Calculated properties

Formula	Space group	Functional	Result
Be2N2Zn	I-4m2, #119	HSE	calculated lowest direct bandgap 3.59 eV; crystallographic density Dx 4.04 g/cm³; energy relative to competing phases 50 meV per atom
CrF6Li2	P42/mnm, #136	r²SCAN	calculated lowest direct bandgap 0.61 eV